1. AgS$_3$ [Im-3m, cubic]: PET-OMat-S (machine-learned potential) K$_0$ 64 GPa
2. Li$_5$ScN$_2$Te [P4/mmm, tetragonal]: LDA (remark: without LO-TO splitting) highest-frequency Γ mode without LO–TO splitting 696 cm-1
3. Li2BiSbO6 [R3], +1.6% biaxial strain in the (0001) plane: LDA effective mass of electrons 0.42 m₀
4. CsBeNiF$_6$ [Imma, orthorhombic]: PBE+U a-axis lattice constant 6.577 Å, lattice parameter b 7.319 Å, c lattice constant 9.919 Å